DFT results

DFT (r2SCAN) predicts that rhombohedral CuRuO3 (R3c) has a calculated band gap of 0.00 eV.

DFT (r2SCAN) predicts that cubic Be4N2Se (Fd-3m) has a calculated band gap of 3.42 eV.